DFT results

| formula | space group | case | method | remark | result |
|---|---|---|---|---|---|
| gaseous BH3(SMe2)⁺ | - | doublet, cation of: (dimethyl sulfide)trihydridoboron | ωB97X-D3(BJ) | - | maximum Hirshfeld spin population (α − β) of one monoatomic hydrogen ligand on the central boron 0.22; Hirshfeld spin population on the dimethyl sulfide ligand 0.12 |
| TiN(001)/a-HfO<sub>2</sub>/a-SiO<sub>2</sub>/TiN(001) with 1.7 nm⁻² of excess O | - | O atom (bonded to 1 H at 0.99 Å, 1 Si at 1.67 Å and 1 Ti at 2.19 Å; bonded to the added H; 2.1 Å into the amorphous SiO2 from the electrode's outer plane) at interstitial H (2.3 Å into the amorphous SiO2 from the electrode's outer plane) in a stack | LAK ΔSCF on r2SCAN geometries | atoms' shifts narrowly missed their lab check; one small model of the interface | O 1s binding energy shift with respect to the same atom without the defect 2.74 eV |
| monoclinic (P21/c) ZrO2 with Ce on 6.25% of the cation sites | - | clamped to the polar phase's (001) plane at -3% biaxial strain, in its own lowest orientation, one quasi-random Zr30Ce2O64 cell | DFT (LDA) | not checked against measurements; the monoclinic phase is strongly distorted | min(a<sub>pc</sub>, b<sub>pc</sub>, c<sub>pc</sub>) 4.892 Å; middle pseudocubic lattice parameter 5.072 Å; longest cell edge in the pseudocubic setting 5.424 Å |
| amorphous InGaZnO4 (cooled at 270 K/ps) | - | O atom (neighbours Zn at 1.96 Å (which has 2 O), Zn at 1.97 Å (4 O), In at 2.16 Å (6 O), In at 2.23 Å (5 O); 3.18 Å from the defect) at interstitial H (charge -1; as H on metal; nearest metals Zn at 1.6 Å, Ga at 2.4 Å, Ga at 2.6 Å, Zn at 3.3 Å and Zn at 3.4 Å) | DFT-r2SCAN | such values missed their lab check; a learned potential made the glass; usually not the lowest form at this charge; includes a lasting rearrangement of the glass | C_Q (e²qQ/h) of ¹⁷O 1.74 MHz; quadrupolar asymmetry parameter η<sub>Q</sub> 0.46 |
| pair of neutral H and Bi atoms in vacuum | - | lowest electronic state found, relative to the separate atoms | scalar-relativistic PBE0 | not checked against measurements | V(r = 0.3 Å) 568.5 eV; V(r = 0.35 Å) 395.2 eV; V(r = 0.4 Å) 281.6 eV; V(r = 0.45 Å) 204.6 eV |
| polar orthorhombic (Pca21) Hf0.5Zr0.5O2 with Sn on 6.25% of the cation sites | - | stress-free, one quasi-random Hf15Zr15Sn2O64 cell, uniform polarization reversal with oxygen crossing the cation planes, through Pbcm | HSE06 on r2SCAN+rVV10 geometries | - | calculated bandgap energy (at the transition state) 5.45 eV |
| the reaction CH3NC(CH3)(O)NCH3* → Me-amd* + O* on Ru(10-15) | - | Me-amd: N,N'-dimethylacetamidinate | harmonic transition-state theory on rev-vdW-DF2 | this method missed its lab check on barriers | log10 k<sub>fwd</sub> (s⁻¹) at 200 °C 8.5; log10 k<sub>fwd</sub> (s⁻¹) at 300 °C 9.4; log10 k<sub>fwd</sub> (s⁻¹) at 400 °C 10.1; log10 of the backward rate constant in site⁻¹ s⁻¹ at 300 °C and unit coverages -4.9 |
| gaseous MoS2 | - | name: molybdenum disulfide | CCSD(T)//ωB97X-D3(BJ) | not checked against measurements | vertical ionization energy 8.12 eV; E(neutral) − E(anion) with both at the neutral equilibrium geometry 2.17 eV; adiabatic electron affinity (EA_a) 2.56 eV |
| nickel silicide (NiSi) | Pnma | (1 0 0) surface plane, MnP-type structure, axes b < a < c, 15.3 Å slab, relaxed in the 1×1 cell, cut between atomic planes 0.87 Å apart, with Ni outermost on one side and Si on the other, on the side cut with Si outermost, for the Ni atom 1.79 Å below the outermost atom | DFT-r2SCAN | r2SCAN probably overstates the clean faces' magnetism | outward displacement from the ideal bulk position 0.04 Å; lateral atomic relaxation from the bulk-truncated position 0.05 Å; partial charge from Bader analysis -0.42 e; nearest Ni–Si separation 2.368 Å |
| gaseous Ge(NMe2) | - | name: (dimethylamido)germanium | binary-encounter-Bethe (BEB) theory on Hartree-Fock orbitals with an ωB97M-V threshold | not checked against measurements | σ<sub>max</sub> (total electron-impact ionization) 11.8 Å²; electron energy E<sub>max</sub> at peak ionization cross section 65 eV |
| substitutional S on Mo sites at the (114)[1-10] symmetric tilt grain boundary of C11b-MoSi<sub>2</sub> | - | most stable site, one solute atom per 0.81 nm² | DFT-r2SCAN | - | smallest S-Si spacing around the S solute 2.09 Å; smallest S-Mo spacing around the S solute 2.46 Å; S solute charge from Bader analysis -1.28 e; V<sub>Vor</sub>(S solute) 15.8 Å³ |
| the gas-phase dissociative electron attachment e⁻ + SbF2 → SbF + F⁻ | - | - | CCSD(T)//ωB97X-D3(BJ) | not checked against measurements | E<sub>th</sub> (thermochemical, 0 K) 1.16 eV |